DFT results

We ran HSE06 on r2SCAN geometries on a Ga atom (neighbours O at 1.83, 1.84 and 1.86 Å; nearest metal In at 2.94 Å; 1.67 Å from the defect) with the most spin in its sphere at an O vacancy (charge +1; the missing O was bonded to 2 In, 1 Ga and 1 Zn; nearest metals Ga at 1.7 Å, Zn at 2.0 Å, In at 2.5 Å, In at 2.9 Å and Ga at 3.2 Å) in reduced-density amorphous InGaZnO$_4$ (ρ = 5.53 g cm⁻³) (remark: not checked against measurements; a learned potential made the glass; this method's Ga and In couplings were 30 to 70% too small in two measured radicals; the isotropic part lacks core polarization; this form is never the stable one in HSE06) and found that its isotropic component of the ⁶⁹Ga hyperfine coupling tensor is 1408 MHz, its smallest-magnitude principal value of the ⁶⁹Ga hyperfine tensor is 1346 MHz, its intermediate-magnitude principal value of the ⁶⁹Ga hyperfine tensor is 1350 MHz and its largest-magnitude principal value of the ⁶⁹Ga hyperfine tensor is 1528 MHz.